According to DFT-r2SCAN, nickel antimony sulfide (No. 198) has a magnetization M of 0.00 μB per atom. According to DFT-r2SCAN, silver aluminum sulfide (No. 166) has a magnetization M of 0.00 μB per atom.